Calculations on a neutral B vacancy in AgBGeO4 (space group I-4) (28-atom cell) with PBEsol yield a net spin moment of the cell of 1.074 μB and a largest spin moment on one atom of 0.131 μB. Calculations on a neutral N vacancy (next to 3 Hf and 2 Zr) in Hf2ZrN4 (space group Cmcm) (42-atom cell) with LDA (remark: doubtful) yield a net spin moment of the cell of 0.002 μB and a largest spin moment on one atom of 0.000 μB. With vdW-DF-C09, we obtain for a neutral vacant S site (site 3 of 6) in Zr3HfS6Se2 (space group P1, No. 1) (supercell size: 24 atoms) (remark: doubtful: the moment doesn't fit the electron count, so bands are partly filled on this k-mesh) a net spin moment of the cell of 1.669 μB and a largest spin moment on one atom of 0.468 μB. With GAM, we obtain for Cl substituting for O (3-fold site) in CsOsNO3 (space group Pnma) (1 in 12) a net spin moment of the cell of 1 μB and a largest spin moment on one atom of 0.505 μB. Calculations on Ga replacing Si (site 2 of 2) in GeSi2N4 (space group P2_1/m, No. 11) (12.5% Ga doping) with PBEsol (remark: doubtful: the moment doesn't fit the electron count, so bands are partly filled on this k-mesh) yield a net spin moment of the cell of 0.742 μB and a largest spin moment on one atom of 0.170 μB. With r2SCAN, we obtain for Nb replacing Cu in chalcopyrite copper aluminum selenide (substituted fraction x = 1/10) a net spin moment of the cell of 4 μB and a largest spin moment on one atom of 2.226 μB. With SCAN+rVV10, we obtain for Zr replacing Mg in magnesium aluminium oxide (space group Cmcm, No. 63) (substituted fraction x = 1/6) a net spin moment of the cell of 1.957 μB and a largest spin moment on one atom of 1.246 μB. With N12, we obtain for As replacing S in MoSCl3 (space group P-1, No. 2) (substituted fraction x = 1/8) a net spin moment of the cell of 7.002 μB and a largest spin moment on one atom of 0.793 μB. With PBEsol+D3(BJ), we obtain for La replacing Sr in SrLiP (space group P-6m2, No. 187) (substituted fraction x = 1/8) a net spin moment of the cell of 0.926 μB and a largest spin moment on one atom of 0.085 μB. Calculations on Al replacing Zn in MnZn2PN4 (space group Fmm2, No. 42) (substituted fraction x = 1/8) with SOGGA (remark: doubtful) yield a net spin moment of the cell of 0.004 μB and a largest spin moment on one atom of 3.703 μB. With OFR2, we obtain for Na substituting for Sc in scheelite-type ScVO4 (space group I41/a) (1 in 4) a net spin moment of the cell of 0.002 μB and a largest spin moment on one atom of 0.004 μB. Calculations on C replacing N (site 3 of 7) in Al3GaIn3N7 (space group R3m, No. 160) (substituted fraction x = 1/21) with SOGGA (remark: doubtful: the moment doesn't fit the electron count, so bands are partly filled on this k-mesh) yield a net spin moment of the cell of 0.505 μB and a largest spin moment on one atom of 0.070 μB.